Compound  Space group  Theory  Remark  Energy of mixing from CaBiSe2F and CaSbSe2F in the P4/nmm structure [meV/atom]
Ca₂BiSbSe₄F₂  Imma  optB88-vdW  doubtful: it includes the strain energy of another functional's geometry  1.459